Calculated properties

1. trigonal C2 Si1 W1 (space group P3m1), neutral C on the Si site (site 2 of 2), calculated in a cell of 32 atoms: DFT-PBE mean density of states in a window of roughly ±0.4 eV centred on EF 0.355 states/eV per atom
2. orthorhombic Bi1 Nb1 Se1 Te3 (space group Pmn21): DFT (LDA) mean density of states in a window of roughly ±0.4 eV centred on EF 0.501 states/eV per atom
3. C15 Laves phase BaPd2 (space group Fd-3m), Li substituting for Pd, 1 in 16: AM05 (remark: doubtful) mean density of states in a window of roughly ±0.4 eV centred on EF 0.332 states/eV per atom
4. anti-CdI2-type CTa2, neutral vacancy on the Ta sublattice, calculated in a cell of 27 atoms: DFT-r2SCAN mean density of states in a window of roughly ±0.4 eV centred on EF 0.381 states/eV per atom